{"compound": "hydrolytic Si–O cleavage facilitated by aqueous H2PO4⁻ in a Si(OSiH3)3-OH cluster representing SiO2", "system": "3 additional explicit water molecules, 1 M etchant, associative mechanism", "method": "ωB97M-V/SMD//B3LYP-D4", "remark": "this method missed its lab check", "electronic energy change from the isolated reactants to intermediate 3 (adduct) [kJ/mol]": -25.8, "electronic energy of the fourth transition structure (breaking of the Si–O bond) measured from the reactants at infinite separation [kJ/mol]": -17.4, "electronic energy of the product complex relative to the isolated reactants [kJ/mol]": -40.0}